DFT results

r2SCAN gives hexagonal MoAl₂ [P6₂22] an average volume per atom of 15.2 Å³ per atom.
r2SCAN predicts that Li3CuS2 [R3m] has a theoretical band gap of 2.13 eV.
HSE06 gives cubic Cu₆SnWS₈ [F4̄3m] a theoretical E_g^dir of 2.44 eV.
r2SCAN predicts that hexagonal Li₂Pt [P6/mmm] has an E_f of -0.56 eV per atom.
r2SCAN gives NaAlTe2 [I4/mcm] an average volume per atom of 29.4 Å³ per atom.
r2SCAN gives trigonal ZnMn₂O₃ [P3̄m1] an E_f of -1.75 eV per atom.
r2SCAN predicts that hexagonal PdAu₂Bi₃ [P6₃mc] has an average volume per atom of 24.7 Å³ per atom.
r2SCAN predicts that tetragonal Ni₆Zn₂CN [P4/mmm] has a shear elastic modulus of 70 GPa and an elastic modulus of 189 GPa.
r2SCAN predicts that tetragonal NaAg(CO₃)₂ [I4/m] has a crystal density of 3.15 g/cm3 and a cohesive energy of the solid of 4.78 eV per atom.
r²SCAN+rVV10 gives trigonal KCo₂ScO₄ [P3̄m1] an average volume per atom of 12.4 Å³ per atom.
r2SCAN predicts that NaScTeSe [P3m1] has an average volume per atom of 26.1 Å³ per atom.
r2SCAN predicts that cubic LiPrPtSn [F4̄3m] (remark: 4f moments left out) has a total magnetic moment per atom of 0.00 μB/atom.
r2SCAN predicts that orthorhombic SrAlF₅ [P2₁2₁2₁] has a crystal density of 4.06 g/cm3, a decomposition energy (negative if stable) of 9 meV atom⁻¹ and a cohesive energy of the solid of 5.44 eV per atom.
r2SCAN gives rhombohedral Cs₃SbF₆ [R3] a theoretical E_g^dir of 5.12 eV.
HSE06 predicts that rhombohedral KAlSiO₄ [R3̄m] has a theoretical band gap of 6.30 eV.
r2SCAN predicts that orthorhombic LuThPd₂ [Pmc2₁] has an E_f of -0.86 eV per atom.